Calculated properties

Within DFT (r2SCAN), monoclinic BaCr<sub>2</sub>O<sub>8</sub>Pb in C2/m is found to have an average volume per atom of 17.2 Å³ per atom.